Simulation summary

With r²SCAN, we obtain for Sr2Cu3Zn2 in C2/m an average volume per atom of 20.8 Å³ per atom.
With r²SCAN, we obtain for K₂Cr₂HAsO₁₀ in #145 an energy spacing of the two uppermost valence bands of 0.00 eV.
With r²SCAN+U, we obtain for Sr2La2CoW2O12 in R-3m an average spin moment m_s per Co site including the moments it induces of 3 Bohr magnetons.
With r²SCAN, we obtain for 151Eu Mössbauer spectroscopy of EuCr(PO₄)₂ in #15 a Eu Mössbauer isomer shift with respect to EuF₃ of -3.2 mm/s.
Calculations on Ba₆PdS₅ in #12 with HSE yield a calculated minimum direct band gap of 2.22 eV and a calculated energy gap including spin-orbit interaction of 2.11 eV.
Calculations on Y₃Pt₂Ga₄ in #12 with r²SCAN yield a formation enthalpy of -1.04 eV/atom.
Calculations on CuZn₄Al in #69 with r²SCAN yield a density of states at the Fermi level of 0.22 per eV per atom.
With r²SCAN, we obtain for CeDyHo₂N₄ in #10 a formation enthalpy of -1.93 eV/atom.